First-principles data

rev-vdW-DF2//r2SCAN+rVV10 predicts that the reaction MoO2Cl2 → MoO2Cl* + Cl* at a full inhibitor layer of butylphosphonic acid (bound by BuPO3H2 + OH* → PC4H10O3* + H2O; 3.3 per nm²) on amorphous HfO2 with 6.7 OH per nm² (1.19 nm² cell) (remark: not checked against measurements; an unconfirmed saddle; one patch of a glass that a learned potential made) has a transition-state energy (relative to the separated reactants) of 0.17 eV, an activation barrier (from the adsorbed state) of 0.68 eV and a shift of the transition-state energy by the inhibitor (inhibited less uninhibited surface, each at its best site) of 1.52 eV.

optB88-vdW//r2SCAN+rVV10 predicts that the reaction AlMe3 → AlMe2* + Me* (AlMe3 = trimethylaluminium) at a full inhibitor layer of aniline (bound by aniline + OH* → C6H6N* + H2O; 4.5 per nm²) on amorphous Al2O3 with 7.2 OH per nm² (1.11 nm² cell) (remark: not checked against measurements; from a constrained structure, not a true saddle; one patch of a glass that a learned potential made; the slab has a lower form) has a transition-state energy (relative to the separated reactants) of 1.61 eV, an activation barrier (from the adsorbed state) of 2.15 eV and a shift of the transition-state energy by the inhibitor (inhibited less uninhibited surface, each at its best site) of 2.79 eV.

r2SCAN+rVV10 gives the reaction [C5H9O2]* + Ru(tmm)(CO)3 → [C5H9O2]Ru(tmm)(CO)2* + CO (Ru(tmm)(CO)3 = tricarbonyl(trimethylenemethane)ruthenium) at a full inhibitor layer of pivalic acid (bound by tBuCOOH → C5H9O2* + ½ H2; 3.8 per nm²), less one molecule per cell, on Ru(0001) (clean surface) (1.57 nm² cell) (remark: not checked against measurements; from a constrained structure, not a true saddle; the products lie above the transition state) a transition-state energy (relative to the separated reactants) of 0.23 eV.

r2SCAN+rVV10 gives the reaction O-[C4H12NSi]* + Ta(NMe2)5 → O-Ta(NMe2)4* + [C4H12NSi]NMe2 (Ta(NMe2)5 = pentakis(dimethylamido)tantalum) at a full inhibitor layer of bis(dimethylamino)dimethylsilane (bound by SiMe2(NMe2)2 + H* → SiC4H12N* + C2H7N; 2.1 per nm²) on amorphous SiO2 with 4.1 OH per nm² (1.45 nm² cell) (remark: not checked against measurements; a higher saddle may lie on the way; an unconfirmed saddle; one patch of a glass that a learned potential made; the slab has a lower form) a transition-state energy (relative to the separated reactants) of 2.47 eV and an activation barrier (from the adsorbed state) of 3.29 eV.

optB88-vdW//r2SCAN+rVV10 predicts that the reaction Ru(chd)(CO)3 → Ru(chd)(CO)2* + CO (Ru(chd)(CO)3 = tricarbonyl(1,3-cyclohexadiene)ruthenium) at a full inhibitor layer of acetylacetone (enol) (bound by Hacac + NH2* → C5H7O2* + NH3; 3.4 per nm²) on non-crystalline Si3N4 with 4.3 surface NH2 and 4.3 surface NH per square nanometer (1.16 nm² cell) (remark: not checked against measurements; from a constrained structure, not a true saddle; its edge-sharing tetrahedra may be unusually reactive; one patch of a glass that a learned potential made; the slab has a lower form) has a transition-state energy (relative to the separated reactants) of 4.83 eV, an activation barrier (from the adsorbed state) of 5.62 eV and a shift of the transition-state energy by the inhibitor (inhibited less uninhibited surface, each at its best site) of 4.20 eV.

optB88-vdW//r2SCAN+rVV10 predicts that the reaction [C5H7O2]* + Mo(PhEt)2 → [C5H7O2]Mo(PhEt)* + PhEt (Mo(PhEt)2 = bis(ethylbenzene)molybdenum) at a full inhibitor layer of acetylacetone (enol) (bound by Hacac → C5H7O2* + ½ H2; 3.3 per nm²) on Mo(110) (clean surface) (1.54 nm² cell) (remark: not checked against measurements; from a constrained structure, not a true saddle; the true top may be higher) has a transition-state energy (relative to the separated reactants) of 0.71 eV and an activation barrier (from the adsorbed state) of 1.64 eV.

r2SCAN+rVV10 predicts that the reaction [C5H4N]* + Mo(CO)6 → [C5H4N]Mo(CO)5* + CO at a full inhibitor layer of pyridine (bound by pyridine → C5H4N* + ½ H2; 4.7 per nm²) on W(110) (clean surface) (1.48 nm² cell) (remark: not checked against measurements; a higher saddle may lie on the way) has a transition-state energy (relative to the separated reactants) of 2.45 eV and an activation barrier (from the adsorbed state) of 2.89 eV.

rev-vdW-DF2//r2SCAN+rVV10 predicts that the reaction Hf(NMe2)4 → Hf(NMe2)3* + NMe2* (Hf(NMe2)4 = tetrakis(dimethylamido)hafnium) at a full inhibitor layer of HCOOH (bound by HCOOH → CHO2* + ½ H2; 6.7 per nm²) on Cu(111) (clean surface) (1.48 nm² cell) (remark: not checked against measurements; a lower path may exist; the inhibitors move aside, over an unknown barrier) has a transition-state energy (relative to the separated reactants) of -0.06 eV and an activation barrier (from the adsorbed state) of 0.76 eV.

optB88-vdW//r2SCAN+rVV10 gives the reaction Mo(NtBu)2(NMe2)2 → Mo(NtBu)2(NMe2)* + NMe2* (Mo(NtBu)2(NMe2)2 = bis(tert-butylimido)bis(dimethylamido)molybdenum) at a full inhibitor layer of pyridine (bound by pyridine → C5H4N* + ½ H2; 4.5 per nm²) on bare TiN(100) (1.78 nm² cell) (remark: not checked against measurements; a structure isn't fully relaxed; from a constrained structure, not a true saddle) a transition-state energy (relative to the separated reactants) of 3.23 eV, an activation barrier (from the adsorbed state) of 4.19 eV and a shift of the transition-state energy by the inhibitor (inhibited less uninhibited surface, each at its best site) of 5.85 eV.

HSE06-D3(BJ)//r2SCAN+rVV10 predicts that the reaction O-[C4H12NSi]* + MoO2Cl2 → O-MoOCl2(O[C4H12NSi])* at a full inhibitor layer of bis(dimethylamino)dimethylsilane (bound by SiMe2(NMe2)2 + H* → SiC4H12N* + C2H7N; 2.3 per nm²), less one molecule per cell, on hydroxylated monoclinic ZrO2(-111), with 4.5 bridging OH per nm² (1.33 nm² cell) (remark: not checked against measurements) has a transition-state energy (relative to the separated reactants) of 0.57 eV and an activation barrier (from the adsorbed state) of 3.57 eV.

PBE0-D3(BJ) on r2SCAN+rVV10 geometries predicts that the reaction P-O + H2 → P-H + H-O of one molecule with one P-O bond in B- and P-doped silica glass with B:P:Si = 3:2:14 (simulated as Si28B6P4O75) (at one 1.56 Å bond picked for a low transition state, with the attacked P bonded to 4 O, and the leaving O to 1 P and 1 Si at an angle of 152° to the bond) (remark: barely checked against measurements; the glass is a bond-switching model; other bonds change too; probably about 0.2 eV too low, to judge by coupled cluster on molecules; the highest of 3 saddles; the H passes by way of another atom; a higher saddle may lie on the way) has a transition-state energy (relative to the free gas and the empty glass) of 1.58 eV and an activation barrier (from the molecule's lowest state beside the bond) of 1.31 eV.

HSE06-D3(BJ)//r2SCAN+rVV10 predicts that the reaction MoCl5 → MoCl4* + Cl* at a full inhibitor layer of aniline (bound by aniline + OH* → C6H6N* + H2O; 2.7 per nm²) on amorphous TiO2 with 4.1×10¹⁴ OH/cm² (1.46 nm² cell) (remark: not checked against measurements; its electronic state is in doubt; one patch of a glass that a learned potential made) has a transition-state energy (relative to the separated reactants) of -1.13 eV, an activation barrier (from the adsorbed state) of 0.56 eV and a shift of the transition-state energy by the inhibitor (inhibited less uninhibited surface, each at its best site) of 0.44 eV.